At the rev-vdW-DF2 level, *BHCl₂ → *BCl₂ + *H over Ru(0001) (remark: this method missed its lab check) shows an activation energy (Ea) relative to the adsorbed reactant state of 0.17 eV and an energy of the activated complex relative to the reactant in the gas phase of -1.98 eV.